Calculations on monoclinic BaZrGeO5 (No. 15) with HLE17 yield a strong optical absorption onset E_onset at 10 μm⁻¹ of 4.936 eV, a spectral reflectance at 589 nm of 9.931 %, a refractive index at 589 nm of 1.920, an extinction coefficient at 589 nm of 0.000, a refractive index at 193 nm of 1.884 and an extinction coefficient at 193 nm of 0.913.
Calculations on Ag3Sn (P63/mmc) with SCAN+rVV10 yield a DOS within ~0.2 eV of EF of 0.260 states/eV per atom.
Calculations on orthorhombic YAgAl (No. 62) with DFT (PBEsol) yield a theoretical E_gap of 0.0 eV.
With DFT-LDA, we obtain for monoclinic Au6In2Bi (No. 12) a DOS within ~0.2 eV of EF of 0.352 states/eV per atom.
Calculations on triclinic Na2Ba2UO2S4 (No. 2) (+1.2% uniaxial strain along [001]) with DFT (PBEsol) yield a hole effective mass (harmonic mean over directions) of 1.510 m₀, an elastic strain energy of 0.411 meV per atom and a uniaxial stress σ (positive in tension) of 0.497 GPa.
Calculations on Fr4Mg2Se3O (Cm) with r2SCAN meta-GGA yield a mean distance between the oxygen site and the 2 closest atoms of 1.941 Å.
With TM, we obtain for monoclinic Fe2Pt2PdNi2 (No. 12) a DOS within ~0.2 eV of EF of 0.816 states/eV per atom, a spin polarisation near the Fermi level of -61.24 % and a largest atomic spin magnetic moment of 2.932 Bohr magnetons.
Calculations on monoclinic HfPt2Se4Te2 (No. 8) with r²SCAN+D3(BJ) yield a cell parameter a of 19.09 Å, a lattice parameter b of 3.804 Å, a unit-cell parameter c of 6.044 Å, a ρ of 8.626 g/cm³, a nearest-neighbor distance averaged over all atoms of 2.580 Å and a lattice angle β of the conventional cell of 90.96 deg.
With GW (G0W0 from HSE06), we obtain for triclinic ordered Si0.5Ge1.5N2O (No. 1) (+3% biaxial strain in the (001) plane) a theoretical min. direct gap of 5.612 eV.
Calculations on tetragonal MnCo4Al5 (No. 123) (+1.5% uniaxial strain along [100], other dimensions held) with r2SCAN meta-GGA (remark: doubtful) yield a magnetization M of 0.2 μB per atom.
Calculations on NiAs-type titanium monotelluride (No. 194) (at 1.5 GPa) with r2SCAN meta-GGA yield a ΔV/V0 of -1.663 %.
With HSE06 hybrid DFT, we obtain for monoclinic ordered Cs0.5Rb0.5O (No. 15) a theoretical E_gap of 3.3 eV.
Calculations on orthorhombic Pt2CuSi (No. 69) with r2SCAN meta-GGA yield an atomic volume of 14 Å3/atom.
Calculations on SiSn (P3m1) (-2.25% biaxial strain in the (0001) plane) with GFN1-xTB (tight binding) yield an atomic volume of 27 Å3/atom.
Calculations on monoclinic C6H2Br4 (No. 14) with DFT-LDA yield a formation energy of 0.0 eV/atom.
Calculations on cubic TiCoCuAl (No. 216) with HSE06 hybrid DFT yield an atomic volume of 13 Å3/atom.
With DFT (PBEsol), we obtain for rhombohedral ordered Mg0.25Cd0.25Zn0.5S (No. 160) a theoretical min. direct gap of 1.591 eV.
Calculations on CrPt3As2 (Ibam) with DFT (PBEsol) (remark: not the ground state) yield a magnetization M of 0.3 μB per atom.
With PBE+U, we obtain for rhombohedral Mn2NiWO6 (No. 146) an atomic volume of 11 Å3/atom.
With r2SCAN meta-GGA, we obtain for CaFeIrGe2 (I-4m2) (+1.5% biaxial strain in the (100) plane) a unit-cell parameter c of 10.87 Å, a ρ of 8.055 g/cm³, a nearest-neighbor distance averaged over all atoms of 2.596 Å, a shortest Fe–neighbor distance in the first coordination shell of 2.457 Å, a maximum first-shell bond length around iron of 2.483 Å and a strain perpendicular to the (100) plane of -1.305 %.
With PET-OMat-S (machine-learned potential), we obtain for MgNiC2 (P4/nmm) a formation energy of 0.2 eV/atom.
Calculations on Cu2ZnPbS4 (Ama2) with PET-MAD-S 1.6 (machine-learned potential) yield a lowest Γ-point phonon frequency excluding acoustic modes (imaginary reported as negative) of 35.80 cm^-1.
Calculations on tetragonal SrHfO3 (I4/mcm) (-1.5% uniaxial strain along [110]) with r2SCAN meta-GGA yield an elastic strain energy of 2.907 meV per atom and a uniaxial stress σ (positive in tension) of -4.420 GPa.
Calculations on monoclinic Sr3MoO6 (No. 14) (+2% biaxial strain in the (100) plane) with vdW-DF2 yield a theoretical E_gap of 2.2 eV.